DFT results

CoPt3 (C2/m), +2.4% biaxial strain in the (001) plane; DFT-HSE06; lowest ω_opt(Γ) (< 0 if imaginary): 78.15 1/cm